DFT results

HgMg2S2Se [Cm, No. 8]; r²SCAN; volume per atom: 25 A^3/atom
cubic BZO; HSE; lattice parameter a: 4.192 Å [expt.: a = 4.19 Å]
WIr [P4/mmm], (110) surface, 9.7 Å film; WC; density of states N(E) averaged over approximately EF ± 0.2 eV: 0.839 states/eV per atom
CsHgBrI2 [P21/m]; r²SCAN (remark: doubtful); direction-averaged hole mass mh (harmonic mean): 1.276 m0